First-principles data

Formula & System & Method & Remark & ⁷¹Ga C_Q [MHz] & η (EFG) \\
\hline
Ga$_{2}$O$_{3}$ with an amorphous structure & Ga atom (with a share of the trapped electrons; neighbours O at 1.88, 1.91 and 1.94 Å; nearest metal Ga at 2.50 Å; 1.63 Å from the defect) at an O vacancy (charge 0; the missing O was bonded to 3 Ga; nearest metals Ga at 1.5 Å, Ga at 1.6 Å, Ga at 2.1 Å, Ga at 3.2 Å and Ga at 3.4 Å) & LAK on r2SCAN geometries & such values missed their lab check; a learned potential made the glass & -15.1 & 0.61 \\